Simulation summary

Crystal	Symmetry	Functional	Universal anisotropy index A^U
cubic V$_{6}$PtAl	Pm-3, No. 200	DFT (r2SCAN)	0.23
cubic Cu$_{3}$WTe$_{4}$	P-43m, No. 215	r2SCAN+rVV10	0.90